When Au3Sn5Sb in P2/m is calculated with r2SCAN, the average atomic basin volume of gold from Bader analysis is 26.1 Å^3, the average atomic basin volume of tin from Bader analysis is 24.9 Å^3 and the average atomic basin volume of antimony from Bader analysis is 27.4 Å^3. When ordered YSe0.5S0.5 in R-3m is calculated with r2SCAN, the average atomic basin volume of yttrium from Bader analysis is 15.8 Å^3, the average atomic basin volume of selenium from Bader analysis is 31.7 Å^3 and the average atomic basin volume of sulfur from Bader analysis is 27.0 Å^3.